Simulation summary

| crystal | space group | case | theory | remark | result | observed |
|---|---|---|---|---|---|---|
| tetragonal RuCo3 | P4/mmm, no. 123 | lattice fixed to that of MnCo3 | PBEsol | doubtful | average of the 8 shortest interatomic distances from the Ru site 2.493 Å | - |
| orthorhombic ScFeC2 | Amm2, no. 38 | - | HSE06 | - | density of states within about 0.2 eV of the Fermi energy 0.265 states/eV per atom; near-EF spin polarization -48.53 %; maximum atom-resolved spin moment 1.950 Bohr magnetons | - |
| tetragonal In2TiFCl4 | P4/mmm, no. 123 | - | LDA | - | magnetic moment 0.12 μ_B/atom | - |
| monoclinic CuNiO2 | C2/c, no. 15 | - | AM05+SOC | - | calculated bandgap energy 0.00 eV | CuNiO2 (phase not stated): band gap = 2.4 eV (sol-gel film on p-Si) |
| rhombohedral CrNiCo4Al2 | R-3m, no. 166 | - | PBEsol | - | elastic constant C13 98.24 GPa; elastic constant C33 423.1 GPa; elastic constant C44 68.79 GPa; maximum atom-resolved spin moment 1.355 Bohr magnetons; Poisson's ratio (Hill) 0.337; aggregate compressional wave velocity VP 6.400 km/s | - |
| rhombohedral Cd2Zn5S5Se2 | R3m, no. 160 | - | PET-OMat-S (machine-learned potential) | - | elastic constant C44 22.31 GPa; Poisson's ratio (Hill) 0.308; aggregate compressional wave velocity VP 4.553 km/s; polycrystalline shear wave velocity 2.396 km/s; θD from elastic constants 281.2 K | - |
| MgCd3Se4 | R3m | - | PBEsol | - | effective mass of electrons 0.08 m_e | - |
| trigonal UBi2O6 | P-3m1, no. 164 | - | MS0 | - | calculated bandgap energy 1.84 eV | - |